Calculated properties

GaAs(100)-(2×2), ending in As dimers with one H each, surface As atom (bonded to H, As and 2 Ga; 0.4 Å below the surface's top heavy atom; one of 4 alike)
functional: PBEsol ΔSCF on r2SCAN+rVV10 geometries
remark: its lab check passed, but had no case like this; its calibration, in a metal, may not carry over
As 3d5/2 photoelectron peak position on a vacuum-referenced binding-energy scale calibrated with one experimental line: 46.25 eV